compound	symmetry	case	observed	method	result
Hf5TiC6	C2/m	-	-	r²SCAN	ρ_calc 11.55 g cm⁻³; energy above the convex hull of competing phases 29 meV per atom; cohesive energy per atom 7.89 eV/atom; total DOS at the Fermi energy 0.12 per eV per atom
monoclinic MoO₄Rb₂	-	-	density 3.85 g/cm³	r²SCAN	ρ_calc 3.88 g cm⁻³; energy above the convex hull of competing phases -152 meV per atom; cohesive energy per atom 4.92 eV/atom
AgInTe₄Zn₂	I4̄2m	-	-	r²SCAN+rVV10	ρ_calc 5.85 g cm⁻³; energy above the convex hull of competing phases 10 meV per atom; cohesive energy per atom 2.82 eV/atom
Al₄CdMnSe₈	P4̄	-	-	r²SCAN+rVV10	ρ_calc 4.28 g cm⁻³; energy above the convex hull of competing phases 0 meV per atom; cohesive energy per atom 3.93 eV/atom
Al₂CoFe₄	R3̄m	-	-	r²SCAN	ρ_calc 6.66 g cm⁻³; energy above the convex hull of competing phases 54 meV per atom; cohesive energy per atom 4.58 eV/atom; total DOS at the Fermi energy 0.53 per eV per atom
TaW₇	Im3̄m	-	-	r²SCAN	ρ_calc 18.87 g cm⁻³; energy above the convex hull of competing phases 1 meV per atom; total DOS at the Fermi energy 0.36 per eV per atom
BiLiO₆Si₂	C2/c	-	-	r²SCAN	ρ_calc 5.25 g cm⁻³; energy above the convex hull of competing phases 28 meV per atom; cohesive energy per atom 5.53 eV/atom
Ga₃Mn₂	P4/m	-	-	r²SCAN	ρ_calc 7.33 g cm⁻³; energy above the convex hull of competing phases 29 meV per atom; cohesive energy per atom 3.17 eV/atom; total DOS at the Fermi energy 0.30 per eV per atom
AgGaSeTe	I2₁2₁2₁	-	-	r²SCAN	ρ_calc 5.76 g cm⁻³; energy above the convex hull of competing phases 14 meV per atom; cohesive energy per atom 3.05 eV/atom
Nd3AuO	Cmcm	-	-	r²SCAN	ρ_calc 9.04 g cm⁻³; energy above the convex hull of competing phases 32 meV per atom; total DOS at the Fermi energy 0.81 per eV per atom
BCoNPr	P4/nmm	-	-	r²SCAN	ρ_calc 7.49 g cm⁻³; energy above the convex hull of competing phases 6 meV per atom; total DOS at the Fermi energy 0.25 per eV per atom
AlFeTb	Amm2	-	-	r²SCAN	ρ_calc 7.23 g cm⁻³; energy above the convex hull of competing phases 50 meV per atom; total DOS at the Fermi energy 0.61 per eV per atom
Co3(C2O4)(SeO3)2	C2/m	-	-	r²SCAN+rVV10	ρ_calc 4.27 g cm⁻³; energy above the convex hull of competing phases 102 meV per atom; cohesive energy per atom 4.89 eV/atom
Ag₄Cd₃Se₉Sn₂	P1	ISPIN = 1	-	r²SCAN+rVV10	ρ_calc 5.72 g cm⁻³; cohesive energy per atom 3.06 eV/atom; total DOS at the Fermi energy 0.005 per eV per atom
Cu₂Se₃Si	Cc	-	density 5.237 g/cm³ (β, monoclinic, X-ray density)	r²SCAN+rVV10	ρ_calc 5.32 g cm⁻³; energy above the convex hull of competing phases 17 meV per atom; cohesive energy per atom 3.88 eV/atom
hexagonal FeInO₃	-	-	-	r²SCAN	ρ_calc 6.19 g cm⁻³; energy above the convex hull of competing phases 13 meV per atom; cohesive energy per atom 4.86 eV/atom
Heusler ScPd2In	Fm-3m	-	-	r²SCAN	ρ_calc 8.88 g cm⁻³; energy above the convex hull of competing phases -49 meV per atom; cohesive energy per atom 4.54 eV/atom; total DOS at the Fermi energy 0.48 per eV per atom
CdIn₅Y₆	Immm	-	-	r²SCAN	ρ_calc 6.40 g cm⁻³; energy above the convex hull of competing phases 11 meV per atom; cohesive energy per atom 3.73 eV/atom; total DOS at the Fermi energy 0.49 per eV per atom
Fe2Ga	Pnma	-	-	r²SCAN	ρ_calc 8.08 g cm⁻³; energy above the convex hull of competing phases 26 meV per atom; cohesive energy per atom 4.15 eV/atom; total DOS at the Fermi energy 0.41 per eV per atom
Cs3AuSi4	Pmmn	-	-	r²SCAN	ρ_calc 4.14 g cm⁻³; energy above the convex hull of competing phases -33 meV per atom; cohesive energy per atom 3.25 eV/atom
Ga₂Mg₂N₄Sr	Cm	-	Ga2Mg2N4Sr (tetragonal, I4/m): density 4.77 g/cm³ (173 K, calculated from X-ray cell)	r²SCAN+rVV10	ρ_calc 4.81 g cm⁻³; energy above the convex hull of competing phases -31 meV per atom; cohesive energy per atom 4.31 eV/atom
K2CuNbS4	Fddd	-	-	r²SCAN+rVV10	ρ_calc 2.94 g cm⁻³; energy above the convex hull of competing phases -5 meV per atom; cohesive energy per atom 4.36 eV/atom
Cl₄NaSc	Pbcn	-	-	r²SCAN	ρ_calc 2.28 g cm⁻³; energy above the convex hull of competing phases -2 meV per atom; cohesive energy per atom 4.03 eV/atom
La₂PdSe₃	Pnma	-	-	r²SCAN+rVV10	ρ_calc 6.94 g cm⁻³; energy above the convex hull of competing phases 46 meV per atom; cohesive energy per atom 5.42 eV/atom